First-principles data

r2SCAN meta-GGA gives Hf3NbO (space group Pm-3m) a Bader volume averaged over Hf sites of 17.5 Å^3, a Bader volume averaged over Nb sites of 25.5 Å^3 and a Bader volume averaged over O sites of 9.7 Å^3.
r2SCAN meta-GGA gives Zr2O(AsO4)2 (space group Cmce) a Bader volume averaged over Zr sites of 10.0 Å^3, a Bader volume averaged over As sites of 7.8 Å^3 and a Bader volume averaged over O sites of 16.2 Å^3.
r2SCAN+rVV10 predicts that Rb6I2Cl3 (space group C2/m) has a Bader volume averaged over Rb sites of 33.3 Å^3, a Bader volume averaged over I sites of 63.7 Å^3 and a Bader volume averaged over Cl sites of 42.5 Å^3.
r2SCAN meta-GGA gives V3Cr2Al (space group P4/mmm) a Bader volume averaged over V sites of 12.3 Å^3, a Bader volume averaged over Cr sites of 14.2 Å^3 and a Bader volume averaged over Al sites of 15.2 Å^3.